1. Cu6Ge (R-3m, no. 166): r2SCAN meta-GGA ρ_calc 8.957 g/cc, mean nearest-neighbour distance 2.471 Å, cell length a 4.079 Å, c 17.52 Å, ⟨dNN⟩ (Ge site, 8-fold coordination) 2.503 Å
2. LiCa5Ag5Sn (Imm2): r2SCAN meta-GGA E_f -0.32 eV atom⁻¹